First-principles data

Crystal; Space group; Case; Theory; Remark; Formation enthalpy [eV/atom]
Hf3TaS2Se6; P2/m; -; HSE06+D3(BJ); doubtful: it includes the strain energy of another functional's geometry; -1.4
Ta2Nb2C3; R-3m; -; GGA-PBEsol; -; -0.6
BaTiBi3; P6_3/mmc; -; r²SCAN; -; -0.5
La5Nb2O12; C2/m; -; BEEF-vdW; doubtful: it includes the strain energy of another functional's geometry; -3.3
ordered BaMg0.75Cd0.25; Im-3m; -; LDA; doubtful: it includes the strain energy of another functional's geometry; -0.1
BiNbO4; P-1; -; HSE06; -; -2.1
BaAu4As2; C2/m; -; OFR2; doubtful: it includes the strain energy of another functional's geometry; -0.3
Al3B5N5P3; Cm; two-dimensional structure, 1-layer; r2SCAN+D3(BJ); -; -0.6
Ag3Cl4F2; Imm2; -; LDA; doubtful: it includes the strain energy of another functional's geometry; -0.7
TaMo3Ge4Si4; Pm; -; r²SCAN; -; -0.3
ZrPtGa2; Pnma; -; GGA-PBEsol; -; -0.8
PdPt5CoAl2; Fmm2; -; PET-OMat-S (machine-learned potential); -; -0.6
Hf5Rh4Zn; P4/mmm; -; r²SCAN; -; -0.7
ZrPtZnIn; F-43m; -; r2SCAN+SOC; doubtful: it includes the strain energy of another functional's geometry; -0.6
Sr3SiO5; P4/ncc; -; r2SCAN+D3(BJ); -; -3.3
Ca2Ni; Pnma; -; r²SCAN; -; -0.1